Computed values

optB88-vdW//r2SCAN+rVV10 gives the reaction O-H* + HfCpCl3 → O-HfCl3* + CpH (HfCpCl3 = trichloro(cyclopentadienyl)hafnium) at a full inhibitor layer of bis(dimethylamino)dimethylsilane (bound by SiMe2(NMe2)2 + H* → SiC4H12N* + C2H7N; 2.1 per nm²), less one molecule per cell, on amorphous SiO2 with 4.1 OH per nm² (1.45 nm² cell) (remark: not checked against measurements; one patch of a glass that a learned potential made; the reference layer relaxed to a lower form; the slab has a lower form) a TS energy relative to separated reactants of 0.55 eV, an activation energy from the adsorbed state of 1.49 eV, a ΔE_TS, inhibited minus uninhibited surface, each at its best site of 0.63 eV, an E(adsorbed products) − E(separated reactants) of -0.20 eV and an energy of the separated products relative to the separated reactants of -0.20 eV.